At the PBEsol on HSE06 geometries level, a Tc-on-Al substitution in wurtzite aluminum nitride in P6₃mc, no. 186 (charge -2, spin 2, about Cs symmetry, nucleus: N with 3 Al at 1.81 to 1.82 Å and 1 Tc at 2.28 Å, 2.28 Å from the atom with the most spin, mean of 2 alike) shows a ¹⁴N isotropic hyperfine coupling constant of 3.51 MHz, an axial part b of the ¹⁴N hyperfine interaction (A∥ = a_iso + 2b) of -0.50 MHz, a ¹⁴N nuclear quadrupole coupling constant of -0.60 MHz and a ∫(ρ↑ − ρ↓) dV over the atom's Voronoi cell of 0.128 electrons.
According to DD-PBE0 on HSE06 geometries, a Be-on-B substitution paired with a Be-on-B substitution in hexagonal boron nitride (at the measured lattice, charge +1, spin 3/2, about C1 symmetry, nucleus: N with 1 B at 1.43 Å and 2 Be at 1.58 to 1.62 Å, with the most spin) has a ¹⁴N isotropic hyperfine coupling constant of 8.05 MHz, an axial part b of the ¹⁴N hyperfine interaction (A∥ = a_iso + 2b) of 11.7 MHz, a ¹⁴N nuclear quadrupole coupling constant of 5.85 MHz and a ∫(ρ↑ − ρ↓) dV over the atom's Voronoi cell of 0.766 electrons.
At the r2SCAN on HSE06 geometries level, an Ir-on-Ga substitution in wurtzite gallium(III) nitride in P6₃mc, no. 186 (charge +1, spin 1/2, about Cs symmetry, nucleus: N with 1 Ir at 1.97 Å and 3 Ga at 1.98 to 1.99 Å, 1.97 Å from the atom with the most spin) (remark: in a test radical the isotropic part was over 25% off the all-electron value) shows a ¹⁴N isotropic hyperfine coupling constant of 3.26 MHz and an axial part b of the ¹⁴N hyperfine interaction (A∥ = a_iso + 2b) of 2.92 MHz.